Simulation summary

We ran DFT (r2SCAN) on an O atom (bonded to 2 In and 1 Ga; to 2 In and 2 Ga without the defect; 2.44 Å from the defect) at interstitial H (charge -1; as H on metal; nearest metals Ga at 1.5 Å, In at 1.9 Å, In at 3.1 Å, Ga at 3.2 Å and Ga at 3.2 Å) in indium gallium oxide (amorphous, 1 In per 1 Ga) (remark: not checked against measurements; a learned potential made the glass; usually not the lowest form at this charge; without the cell's charged background, about 0.2 eV higher per unit of positive charge; with the core hole its sign may differ) and found that its initial-state contribution to the O 1s binding energy shift from the average over O atoms in the defect-free film is -0.40 eV and its O 1s BE shift (initial state only, same atom, defective minus pristine) is -0.51 eV.

We ran hybrid DFT (HSE06) on Y replacing Si in low quartz (SiO2) (charge 0, spin 1/2, about C1 symmetry, nucleus: O with 1 Si at 1.67 Å and 1 Y at 2.59 Å, with the most spin) and found that its smallest-magnitude principal value of the ¹⁷O hyperfine tensor is 88.7 MHz, its intermediate-magnitude principal value of the ¹⁷O hyperfine tensor is 89.7 MHz, its largest-magnitude principal value of the ¹⁷O hyperfine tensor is -311 MHz and its core-polarization contribution to the ¹⁷O isotropic hyperfine coupling constant is 112 MHz.

We ran hybrid DFT (HSE06) on wurtzite Al0.67Sc0.33N with Ca on 2.08% of the cation sites and Ti on 2.08% of the cation sites (stress-free, one quasi-random Al30Sc16TiCaN48 cell) and found that its static dielectric tensor component ε11 = ε22 at constant strain (3 ∥ c) is 9.48 and its low-frequency dielectric constant for E ∥ c, clamped cell is 13.25.

When an O atom (bonded to 3 In and 1 Ga; 3.00 Å from the defect) at an O vacancy (charge 0; the missing O was bonded to 2 In and 2 Ga; nearest metals Ga at 1.5 Å, Ga at 1.7 Å, In at 2.3 Å, In at 2.4 Å and Ga at 3.4 Å) in amorphous InGaZnO_x (In/Ga/Zn molar ratio 4/1/1) is calculated with LAK on r2SCAN geometries (remark: such values missed their lab check; a learned potential made the glass; the structure isn't a minimum in HSE06), the ¹⁷O quadrupolar coupling constant C_Q is 1.99 MHz.